Computed values

r2SCAN meta-GGA run on LiAcFeH₆ (space group P3m1, trigonal), -1.5% [0001] uniaxial strain finished: theoretical Eg (direct) = 1.094 eV
LAK run on Zr₆PtAl₂ (space group P6̄2m, hexagonal) finished: theoretical VBM–CBM gap = 0.00 eV
PET-OMAD-S (machine-learned potential) run on CuAsSe₄ (space group C2/m, monoclinic) finished: atomic volume = 19.6 Å^3/atom
DFT (PBEsol) run on V2WN3 (space group P3) finished: atomic volume = 9.6 Å^3/atom